formula & case & method & remark & binding energy E_b of the zirconium 3d5/2 level with respect to the vacuum level of the surface without adsorbates (calibrated to one measured line) [eV] \\
\hline
hydroxylated m-ZrO2(-111) at a bridging OH coverage of 4.5 nm⁻² & surface Zr atom (bonded to 6 O, and to N of the adsorbate; 1.2 Å below the adsorbate-free surface's top heavy atom) beside the adsorbed product of the step O-Zr(C5H5)(NMe2)2* + O3 → O-Zr(C5H5)(NMe2)(NMeCH2-OOOH)* (earlier: ZrCp(NMe2)3 binds at O-H and loses NMe2 as HNMe2), coverage 0.75 per nm² & r²SCAN ΔSCF on r²SCAN+rVV10 geometries & its lab check passed, but had no case like this; its calibration, in a metal, may not carry over; the product may have lower forms; less sure for a transition metal in a compound & 186.29 \\